First-principles data

* α-quartz SiO2(10-10) with 7.6 vicinal silanols per nm², band of the Si-O stretch of OH bonded to Hf and Si (2 modes per cell) at the reacting site after the step O-H* + HfCl4 → O-HfCl3* + HCl, 1.3 nm² per periodic cell: rev-vdW-DF2 (remark: not checked against measurements; the product may have lower forms) IR band intensity per simulation cell (electric field along the surface normal) 45 km/mol